{"formula": "Cd3ZnO4", "sg": "Pmn21", "xc": "r²SCAN", "phonon free energy Fph(50 K) [meV/atom]": 49, "phonon free energy Fph(100 K) [meV/atom]": 46, "phonon free energy Fph(200 K) [meV/atom]": 30, "phonon free energy Fph(298 K) [meV/atom]": 6, "phonon free energy Fph(600 K) [meV/atom]": -107, "phonon free energy Fph(1000 K) [meV/atom]": -314}
{"formula": "V₃O₇", "sg": "Pmmn, no. 59", "xc": "r²SCAN+U+rVV10", "constant-volume specific heat capacity at 298 K [J/g·K]": 0.665}